1. bare Ru(0001), surface Ru atom (bonded to H and 9 Ru, and to C and Si of the adsorbate; level with the adsorbate-free surface's top heavy atom) beside reacted SiMe2Cl2 (split into C2H6ClSi (on Ru) and Cl (on Ru)), coverage 0.99 per nm²: r²SCAN ΔSCF on r²SCAN+rVV10 geometries (remark: its lab check passed, but had no case like this; other products may be lower) core-level Ru 3d5/2 binding energy (from the Fermi level, calibrated to one measured line) 279.72 eV, core-level Ru 3d5/2 binding-energy shift (relative to the substrate's own line) -0.27 eV, initial-state part of the Ru 3d5/2 shift (relative to the substrate's own line) -0.22 eV, final-state (screening) part of the Ru 3d5/2 shift (relative to the substrate's own line) -0.05 eV
2. hydroxylated (0001) surface of α-Al2O3 with a bridging OH density of 15.3 nm⁻², Cl atom (in BCl; bonded to B) of the adsorbed product of the step O-H* + O-BCl2* → (O)2BCl* + HCl (earlier: BCl3 binds at O-H and loses Cl as HCl), surface coverage 0.73 nm⁻²: r²SCAN ΔSCF on r²SCAN+rVV10 geometries (remark: not checked against measurements; the product may have lower forms) core-level Cl 2p3/2 binding-energy shift (relative to Cl bonded to B in gaseous BCl3) -2.82 eV, initial-state part of the Cl 2p3/2 shift (relative to Cl bonded to B in gaseous BCl3) -1.93 eV, final-state (screening) part of the Cl 2p3/2 shift (relative to Cl bonded to B in gaseous BCl3) -0.89 eV